According to DFT-r2SCAN, CsSn4S8 in R-3m has a bulk modulus of 22 GPa.

At the DFT-r2SCAN level, Cu2CdSiTe2S2 in C2 shows a bulk modulus of 65 GPa.

At the DFT-r2SCAN level, Y2SnSe in Cmcm shows a bulk modulus of 73 GPa.

At the r²SCAN+rVV10 level, Ti2NiRhSb2 in R3m shows a bulk modulus of 138 GPa.

At the r²SCAN+U+rVV10 level, Co(SCN)2 in C2/m shows a bulk modulus of 27 GPa.

According to r²SCAN+rVV10, Li3BiTe3 in R-3 has a bulk modulus of 29 GPa.

At the DFT-r2SCAN level, MgGeTeO6 in P312 shows a bulk modulus of 138 GPa.

According to DFT-r2SCAN, Mn5Ge3 in P63/mcm has a bulk modulus of 104 GPa.

According to DFT-PBEsol, NdVGe3 in P63/mmc has a bulk modulus of 112 GPa.

According to DFT-r2SCAN, Sr3Ag2In9 in Immm has a bulk modulus of 46 GPa.

At the DFT-PBEsol level, YNiGe2 in Cmcm shows a bulk modulus of 112 GPa.

According to DFT-PBEsol, Bi2Ir2O7 in Fd-3m has a bulk modulus of 203 GPa.

At the DFT-r2SCAN level, Rh2NbGa in I4/mmm shows a bulk modulus of 231 GPa.

According to DFT-r2SCAN, PbTa3S6 in P63/mcm has a bulk modulus of 72 GPa.

At the r²SCAN+rVV10 level, Cu2HgSnTe2S2 in Fmm2 shows a bulk modulus of 60 GPa.

At the DFT-r2SCAN level, Ba4AuSn11O16 in P1 shows a bulk modulus of 32 GPa.